Simulation summary

Zr5In3Ga [P6_3/mcm] / r2SCAN / average volume per atom 21.7 Å³ per atom